Formula, Space group, System, Theory, Remark, Result
Zn₄AuAgPt₆, #139, -, r2SCAN meta-GGA, -, calculated band gap 0.00 eV
TiFe2Al, P4/mmm, -2.25% biaxial strain in the (100) plane, vdW-DF2, -, volume 12.6 Å³ per atom
GaAuLaCa, #216, -, DFT (PBEsol), without LO-TO splitting, highest zone-center phonon frequency 174 cm⁻¹
SnHf₃, #63, -, r2SCAN meta-GGA, -, volume 21.4 Å³ per atom